Simulation summary

- YVB4 (P6/mmm): r²SCAN EFG tensor eigenvalue V_zz for B 0.27 ×10²¹ V/m², boron electric field gradient (EFG) asymmetry parameter 0.00, unsigned quadrupole coupling constant (QCC) of B 0.267 MHz, highest ν_NQR(B) 0.133 MHz
- K2MoAs2O9 (P2_1/c): r²SCAN EFG tensor eigenvalue V_zz for Mo -8.11 ×10²¹ V/m², molybdenum electric field gradient (EFG) asymmetry parameter 0.84, unsigned quadrupole coupling constant (QCC) of Mo 4.31 MHz, highest ν_NQR(Mo) 1.17 MHz
- Zr3PdGa3 (C2/m): r²SCAN EFG tensor eigenvalue V_zz for Pd -4.95 ×10²¹ V/m², palladium electric field gradient (EFG) asymmetry parameter 0.70, unsigned quadrupole coupling constant (QCC) of Pd 79.0 MHz, highest ν_NQR(Pd) 22.0 MHz
- Ag2GaSbS4 (Pmn2_1): r²SCAN EFG tensor eigenvalue V_zz for Ag 4.69 ×10²¹ V/m², silver electric field gradient (EFG) asymmetry parameter 0.76, EFG tensor eigenvalue V_zz for Ga -4.13 ×10²¹ V/m², gallium electric field gradient (EFG) asymmetry parameter 0.68, unsigned quadrupole coupling constant (QCC) of Ga 17.1 MHz, highest ν_NQR(Ga) 9.18 MHz